Calculated properties

Sr2NF in #227, Sr_{i} defect, defect formation energy minimized over growth conditions
functional: r2SCAN with HSE06 band edges
remark: further charges may be stable
ΔHf (EF = E_VBM + Eg/2): 4.71 eV

alpha-Al2O3 in #167, F_{O}-Zr_{Al} associate
functional: r2SCAN meta-GGA
Eb (energy released on pairing) for F_{O}⁺ + Zr_{Al}⁺ ⇌ (F_{O}–Zr_{Al})²⁺: -0.48 eV
Eb (energy released on pairing) for F_{O}⁺ + Zr_{Al}⁰ ⇌ (F_{O}–Zr_{Al})⁺: 0.23 eV
Eb (energy released on pairing) for F_{O}⁺ + Zr_{Al}⁻ ⇌ (F_{O}–Zr_{Al})⁰: 1.11 eV
Eb (energy released on pairing) for F_{O}⁻ + Zr_{Al}⁰ ⇌ (F_{O}–Zr_{Al})⁻: 2.27 eV
Eb (energy released on pairing) for F_{O}⁻ + Zr_{Al}⁻ ⇌ (F_{O}–Zr_{Al})²⁻: 2.48 eV